Within HSE06 + SOC, electrons in Ag2CdSiTe4 (I-42m) is found to have a S at carrier concentration 1e+18 cm⁻³ and T = 300 K of -218 μV K⁻¹, a S at carrier concentration 1e+19 cm⁻³ and T = 300 K of -80 μV K⁻¹ and a S at carrier concentration 1e+20 cm⁻³ and T = 300 K of -60 μV K⁻¹.